## BiRh2Li (Fm-3m)
DFT-r2SCAN results
mass per unit volume: 11.25 g/cm^3
atomization energy per atom: 3.98 eV/atom
total DOS at the Fermi energy: 0.52 per eV per atom

## Ru2Y5 (C2/c)
DFT-r2SCAN results
cell volume per atom: 26.1 A^3/atom

## GaSb
DFT-r2SCAN results
elongation of the Wulff shape: 1
flatness of the equilibrium crystal habit: 1
average surface energy of the equilibrium crystal shape: 0.582 J/m²
energy of formation of a 5 nm nanocrystal: -0.102 eV/atom
particle sphericity from the Wulff construction: 0.94

## GaCu (Pnma), (001)-oriented surface
RPBE results
specific surface energy: 0.60 J/m²

## Nb2CuSi2 (Immm)
r2SCAN, for its lowest face results
E_surf: 1.76 J/m²
workfunction ϕ: 4.34 eV

## PaCa2P3 (C2/m)
DFT-r2SCAN results
calculated direct gap Eg^dir: 1.32 eV
calculated SOC-corrected band gap: 1.18 eV

## DyRhBi (P-62m)
r2SCAN+rVV10 results
rigidity modulus: 47 GPa
tensile modulus: 124 GPa

## 1T-TiSe2 (P-3m1)
vdW-DF-cx results
E_exf: 26.8 meV/Å^2

## Ba4YCuW2O12 (R-3m), element: Cu
r2SCAN, harmonic results
lowest Γ-point optical phonon frequency (r2SCAN, negative if imaginary): -51 cm⁻¹
max. phonon frequency at q = 0 (r2SCAN, without NAC): 821 cm⁻¹
r2SCAN frequency of the softest cell-doubling mode (imaginary shown as negative): -46 cm⁻¹
wavenumber of the largest imaginary mode at the r²SCAN level (written as negative, 0 if absent): -51 cm⁻¹
highest r2SCAN phonon frequency: 821 cm⁻¹

## AlB2-type TaB2 (P6/mmm)
r2SCAN+rVV10 results
elongation of the Wulff shape: 1
flatness of the equilibrium crystal habit: 1.05
area fraction of the dominant facet family in the Wulff shape: 100 %
average surface energy of the equilibrium crystal shape: 1.851 J/m²
energy of formation of a 5 nm nanocrystal: -0.556 eV/atom
particle sphericity from the Wulff construction: 0.88

## SnScNaO4 (Pmc2_1)
DFT-HSE06 results
calculated band gap: 4.56 eV

## Al3CdSr (I4mm)
DFT-r2SCAN results
cell volume per atom: 22.8 A^3/atom